second intermediate in the aqueous cleavage of the Si-N bond of Si(NHSiH3)2(NH2)-NHSiH3 (a cluster model of silicon nitride) by HF with HCl, 3 further explicit waters, etchant at 1 mol/L, its parts already together, associative path; at this point: adduct | B3LYP-D4/C-PCM | distance between the central Si and the leaving N: 1.720 Å | internuclear separation R(Si–F) of the new bond: 1.731 Å | angle between the newly formed bond and the leaving-group bond: 90 degrees